RuCpEt(CO)2 adsorbed on 4H-SiC(0001), with one OH on each top Si atom, adsorbed without dissociation, 1.02/nm² by rev-vdW-DF2//r²SCAN+rVV10 (remark: not checked against measurements; an idealized termination) → adsorption energy (negative if bound) -0.54 eV
Si(OEt)4 adsorbed on Si(100)-(2×1), with one Cl on each dimer atom, coverage 0.85 per nm², intact by rev-vdW-DF2//r²SCAN+rVV10 (remark: not checked against measurements) → adsorption energy (negative if bound) -0.52 eV
H2O2/a-SiO2 with 4.1 surface OH groups per nm², adsorbed without dissociation, 0.69/nm² by r²SCAN+rVV10 (remark: this method missed its lab check; one small patch, and a learned potential made the glass; the surface is metastable, as it has a lower form) → adsorption energy (negative if bound) -0.81 eV
atomic O adsorbed on Ir(111), with a quarter layer of O in fcc hollows (2×2), coverage 0.98 per nm² by rev-vdW-DF2 (remark: not checked against measurements) → adsorption energy (negative if bound) -4.69 eV, adsorption energy (against half a free O2 molecule) -1.61 eV
Ru(acac)3 adsorbed on amorphous Al2O3 with 7.2 OH per nm², adsorbed without dissociation, 0.45/nm² by HSE06-D3//r²SCAN+rVV10 (remark: not checked against measurements; partly dissociated, with a bond stretched by over 18%; one small patch, and a learned potential made the glass; the surface is metastable, as it has a lower form; a bond of the surface opens) → adsorption energy (negative if bound) -2.03 eV
EtSH adsorbed on fluorinated monoclinic HfO2(001), with 7.6 bridging F per nm², coverage 0.95 per nm², intact by RPBE-D3//r²SCAN+rVV10 (remark: not checked against measurements; one of several forms of this termination; the surface is metastable, as it has a lower form) → adsorption energy (negative if bound) -0.98 eV
cyclo[CH2CH2CH2CH2CHCH] adsorbed on Mo(321) by RPBE//rev-vdW-DF2 (remark: the same calculation in rev-vdW-DF2 missed its lab check) → adsorption energy (negative if bound) -0.64 eV, formation energy (against CH4(g) and H2(g)) 5.38 eV
CpH adsorbed on Ru(10-15) by RPBE//rev-vdW-DF2 (remark: the same calculation in rev-vdW-DF2 missed its lab check) → adsorption energy (negative if bound) -1.61 eV, formation energy (against CH4(g) and H2(g)) 4.89 eV